According to PET-MAD-S 1.6 (machine-learned potential), Au8CuIn2 in Immm has a formation energy per atom of -0.09 eV atom⁻¹.